First-principles data

NaCaCO3F [P-6m2] by r2SCAN (remark: doubtful) -> harmonic average of the effective mass of holes over crystal directions 1.430 m0